Simulation summary

According to PET-MAD-S 1.6 (machine-learned potential), a (11-20)-oriented surface of rhombohedral Au₃InSc₄ (space group R-3m) (slab thickness = 9.6 Å) has a surface energy per unit area of 1.20 J/m².
According to PBEsol+DMFT, rhombohedral GaRh₂Sc₄ (space group R-3m) has a calculated VBM–CBM gap of 0.00 eV.
At the r2SCAN+D3(BJ) level, Sn_In (site 4 of 4) in orthorhombic ordered InSe₀.₇₅S₀.₂₅ (space group Pmm2) (1/16 substitution) (remark: doubtful: the moment doesn't fit the electron count, so bands are partly filled on this k-mesh) shows a total spin moment per cell of 0.778 μB and a largest single-site spin moment (m_max) of 0.102 μB.
At the PBEsol level, a neutral Al vacancy (8-fold site) in Ru3CoAl4 (space group P4/mmm) (32-atom cell, from the pure elements) shows a formation enthalpy of 4.59 eV.
According to PET-OMat-S+D3(BJ) (machine-learned potential), Hg2ZnSeTe2 (space group Cm) (remark: without LO-TO splitting) has a highest-frequency Γ mode without LO–TO splitting of 208 1/cm.
According to HISS, the (11-20) surface of Zr3NbN4 (space group R-3m) (4.8 Å film) has a work function Φ of 3.04 eV.
According to PBEsol, Mn2Co3Ni3 (space group P4mm) (remark: doubtful) has a density of states within about 0.4 eV of the Fermi energy of 1.259 states/eV per atom, a spin polarisation in the vicinity of the Fermi level of 47.55 %, a VRH shear modulus G of 127.3 GPa, a polycrystalline Young's modulus (Hill) of 317.3 GPa, an elastic stiffness coefficient c11 of 316.2 GPa and an elastic stiffness coefficient c12 of 151.6 GPa.
At the r²SCAN level, tetragonal Ag₂BaGaGe (space group P4/nmm) shows an E_f of -0.31 eV/atom.